First-principles data

crystal; symmetry; case; functional; remark; result; measured
CaPuO4(11-20) surface; R-3m; 7.7 Å film; DFT-PBEsol; -; net magnetic moment 0.33 μB per atom; -
Fe2MnGeN; I4/mcm; -; DFT-r2SCAN; doubtful: it includes the strain energy of another functional's geometry; formation energy 0.04 eV per atom; -
Ta; Im-3m; -; DFT-r2SCAN; -; "lattice constant a 3.305 Å; density 16.65 g/cm³; mean distance to the nearest neighbour 2.862 Å; shortest distance between two atoms 2.862 Å"; a = 3.306 Å (bcc, 293 K), density = 16600 kg/m³ (at STP)
RhIr2Te6; C2/m; Bi substituting for Te (next to 3 Ir), 8.33% Bi; TASK; -; density of states within about 0.4 eV of the Fermi level 0.306 states/eV per atom; -
CaAuAl2(001) surface; Cmcm; 7.0 Å film; DFT-r2SCAN; -; "mean distance to the nearest neighbour 2.653 Å; distance between the film's outermost nuclei 5.969 Å; shortest distance between two atoms 2.547 Å"; -
BaGa2Ge2; P-3m1; -; r²SCAN+rVV10; doubtful: it includes the strain energy of another functional's geometry; formation energy -0.40 eV per atom; -
BaSrCa2Sb2O(100) surface; I4mm; 12.0 Å film; DFT (LDA); doubtful: it includes the strain energy of another functional's geometry; surface energy 0.99 J/m²; -
Ba5ZnIn2; -; (010) slab, about 7 Å thick (on the ordered crystal's own axes); MS0; -; work function 2.12 eV; -
Cd8Zn8SeO15; R3m; -; DFT-PBEsol; -; calculated gap between filled and empty levels 0.000 eV; -
Cs2PdSb2; Cmcm; (010) surface, 15.1 Å film; DFT-HSE06; -; surface energy 0.14 J/m²; -
In5GeSe2S2; C2/m; -; PET-OMat-S (machine-learned potential); -; bulk modulus 40 GPa; -
FrPbF3; Pm-3m; Ge-for-Pb substitution, 1 in 7; DSH; -; "calculated widest gap near the Fermi level 5.176 eV; calculated gap between filled and empty levels 5.176 eV"; -
GeBiTe3; P-31m; sheet, 4 layers; r²SCAN+D3(BJ); -; ionization potential 5.10 eV; -
HfTaS2Se2; P3m1; Cl-for-S substitution (next to 3 Hf), 1 in 8; PET-OMat-S (machine-learned potential); doubtful: it includes the strain energy of another functional's geometry; substitution energy -0.29 eV; -
Pd5HgAs; P4/mmm; neutral B interstitial, 28-atom cell, from the pure elements; MACE-MPA-0 (machine-learned potential); -; formation energy 0.60 eV; -
Ta4Ru5Zn(110) surface; P4/mmm; 6.7 Å film; r²SCAN+SOC; -; work function 4.74 eV; -
Rb2PdCl4F2; C2/m; Co-for-Pd substitution, 1 in 4; DFT-HSE06; doubtful; calculated widest gap near the Fermi level 1.279 eV; -
BaSnOsO6; C2; -; DFT-r2SCAN; -; "lattice constant a 5.404 Å; lattice constant b 9.360 Å; lattice constant c 5.613 Å; density 6.342 g/cm³; mean distance to the nearest neighbour 2.033 Å; mean distance from Sn to its 6 nearest neighbours 2.074 Å"; -
Mg7Zn; P3m1; neutral Mg on the Zn site, 72-atom cell, Mg-rich; AM05; doubtful: it includes the strain energy of another functional's geometry; formation energy 0.00 eV; -
Zr4NbCN4; R-3m; neutral Nb-on-Zr antisite (next to 3 C and 3 N), 30-atom cell, from the pure elements; SevenNet-l3i5 (machine-learned potential); -; formation energy 1.05 eV; -
PbCdOCl2(010) surface; P21/c; 12.0 Å film; HSEsol; -; calculated band gap 4.49 eV; -
Ni4Ag3In3; P-3m1; neutral native Ni interstitial, 30-atom cell; DFT-r2SCAN; -; density of states within about 0.4 eV of the Fermi level 0.544 states/eV per atom; -
Ru3Ge7; Im-3m; neutral Ge vacancy (7-fold site), 40-atom cell, Ge-rich; SCAN; doubtful: it includes the strain energy of another functional's geometry; formation energy 2.35 eV; -
MgHg3Zn2S6; Cm; neutral Hg-on-Zn antisite (site 2 of 2), 36-atom cell; GW (G0W0 from r²SCAN); -; "calculated widest gap near the Fermi level 1.381 eV; calculated gap between filled and empty levels 1.381 eV"; -